Computed values

## KAlH2F2 [P4/mmm]
r²SCAN+rVV10 results
ρ: 2.29 g/cm³
signed distance to the hull of all other phases (positive above): 55 meV atom⁻¹
atomisation energy per atom: 3.78 eV/atom